Computed values

amorphous SiO2 with 4.1 OH per nm², reaction O-H* + Hf(NMe2)4 → O-Hf(NMe2)3* + HNMe2 (Hf(NMe2)4 = tetrakis(dimethylamido)hafnium) at a full inhibitor layer of 2,2,6,6-tetramethyl-3,5-heptanedione (enol) (bound by Hthd + OH* → C11H19O2* + H2O; 1.4 per nm²), less one molecule per cell,, 1.45 nm² cell, gas at 10 Pa / transition-state theory on rev-vdW-DF2//r2SCAN+rVV10 (remark: not checked against measurements; one patch of a glass that a learned potential made; other bonds change too; the slab has a lower form; with estimated vibrations) / kB T² d ln k_des/dT for the gaseous product at 250 °C 1.62 eV / common logarithm of k_des in s⁻¹ for the volatile product at 250 °C 1.2